Simulation summary

With DFT-r2SCAN, we obtain for orthorhombic RhPdZn6 in Fmmm a real dielectric function ε_1(633 nm) of -14 and an ε_2 at 633 nm of 14.
With r2SCAN+rVV10, we obtain for monoclinic ordered CuAlTe1.5S0.5 in C2 a valence-band hole effective mass at an angle of 20° to the reciprocal axis c* of 0.24 mₑ, a m_h* along b of 0.66 mₑ and a valence-band hole effective mass at an angle of 20° to a of 2.5 mₑ.
Calculations on hexagonal Mn3SbTe3 in P63/m with r2SCAN+rVV10 yield a distance between the nearest manganese and tellurium atoms of 2.70 Å and a distance between the nearest manganese and antimony atoms of 2.90 Å.
With r2SCAN+rVV10, we obtain for BaSrCa2S4 in Imma a stiffness coefficient c11 of 98.3 GPa, a stiffness coefficient c12 of 45.5 GPa, a stiffness coefficient c13 of 21.4 GPa, a stiffness coefficient c22 of 102 GPa, a stiffness coefficient c23 of 21.3 GPa and a stiffness coefficient c33 of 125 GPa.
Calculations on triclinic CuMnPa2O8 in P1 with r2SCAN shifted to the HSE06 gap yield an energy at which direct absorption first reaches 1 per micrometre of 2.94 eV, a computed absorption onset energy minus bandgap of 0.16 eV, an energy at which direct absorption first reaches 10 per micrometre of 3.33 eV, a linear absorption coefficient (direct transitions, 589 nm) of 0.00 per μm and an ideal solar conversion efficiency of a 0.5 micron thick PV cell without phonon-assisted absorption of 4.9 %.
Calculations on orthorhombic Mg4Ag5 in Immm with DFT-r2SCAN yield a real dielectric function ε_1(633 nm) of -13 and an ε_2 at 633 nm of 9.9.
Calculations on rhombohedral InCrO2 in R-3m with r2SCAN+U yield a magnetization M of 0.00 μB per atom.
Calculations on La6In5Sn in Cmmm with DFT-r2SCAN yield a mean atomic volume of 30.9 A^3/atom.
With DFT-r2SCAN, we obtain for trigonal Li2PrCoH8 in P-3m1 an energy spacing of the two uppermost valence bands of 0.90 eV.
With DFT-r2SCAN, we obtain for tetragonal PdPtCu in I4mm a N_4d(E_F) of Pd in states/(eV·Pd atom) of 1.28, a N_5d(E_F) of Pt in states/(eV·Pt atom) of 1.34 and a N_3d(E_F) of Cu in states/(eV·Cu atom) of 0.58.
Calculations on rhombohedral LaNi4Ge2 in R-3m with DFT-r2SCAN yield a spectral reflectance R(λ) at 450 nm of 47 %, a spectral reflectance R(λ) at 550 nm of 49 %, a spectral reflectance R(λ) at 633 nm of 55 % and a spectral reflectance R(λ) at 650 nm of 57 %.
Calculations on the 119Sn Mössbauer spectrum of In4Sn4Bi3 in P-1 with r2SCAN+rVV10 yield a mean isomer shift δ with respect to CaSnO3 or SnO2 of 2.60 mm/s.
With DFT-r2SCAN, we obtain for monoclinic PtZn2Ga in C2/m a computed VBM–CBM gap of 0.00 eV.
With DFT-r2SCAN, we obtain for orthorhombic Sr7SiN6 in Pbcn a mean Sr Bader volume of 18.7 Å^3, a mean Si Bader volume of 3.8 Å^3 and a mean N Bader volume of 20.3 Å^3.
Calculations on tetragonal ScHfAu in P4mm with DFT-r2SCAN yield a ρ × λ (worst axis) of 79.0 ×10⁻¹⁶ Ω m².
Calculations on orthorhombic Au4Si in C2221 with DFT-r2SCAN yield a stiffness coefficient c11 of 113 GPa, a stiffness coefficient c12 of 101 GPa, a stiffness coefficient c13 of 93.7 GPa, a stiffness coefficient c22 of 224 GPa, a stiffness coefficient c23 of 119 GPa and a stiffness coefficient c33 of 222 GPa.